First-principles data

| Compound | Space group | Functional | Result |
|---|---|---|---|
| Cl₆CrPa | C2/m | r2SCAN+U+rVV10 shifted to the HSE06 gap | static refractive index n(0) 1.81; electronic contribution to the dielectric constant 3.29; refractive index at 589 nm 1.85; long-wavelength Δn 0.116; birefringence (λ = 589 nm) 0.140; Abbe number 29 |
| Np₃O₁₂PtTl₂ | R3̄m | r2SCAN shifted to the HSE06 gap | static refractive index n(0) 2.30; electronic contribution to the dielectric constant 5.29; refractive index at 589 nm 2.44; long-wavelength Δn 0.092; birefringence (λ = 589 nm) 0.103; photon energy at which the direct absorption coefficient reaches 1 μm⁻¹ 2.95 eV |
| Cl₆CsKPa | P3̄1c | r2SCAN+rVV10 shifted to the HSE06 gap | static refractive index n(0) 1.61; electronic contribution to the dielectric constant 2.60; refractive index at 589 nm 1.63; long-wavelength Δn 0.016; birefringence (λ = 589 nm) 0.016; Abbe number 48 |
| Br₂Cl₂PdTl₂ | Cmmm | r2SCAN+rVV10 shifted to the HSE06 gap | static refractive index n(0) 2.09; electronic contribution to the dielectric constant 4.37; refractive index at 589 nm 2.19; long-wavelength Δn 0.179; birefringence (λ = 589 nm) 0.229; photon energy at which the direct absorption coefficient reaches 1 μm⁻¹ 3.25 eV |